DFT results

| crystal | system | method | e²qQ/h of ²⁷Al [MHz] | ∫(ρ↑ − ρ↓) dV over the atom's Voronoi cell [electrons] |
|---|---|---|---|---|
| wurtzite AlN | substitutional Mn impurity at the Al site (MnAl), charge +1, spin 3/2, about Cs symmetry, nucleus: Al with 4 N at 1.87 to 1.93 Å, 3.15 Å from the atom with the most spin, mean of 2 alike | PBEsol on HSE06 geometries | 4.17 | 0.013 |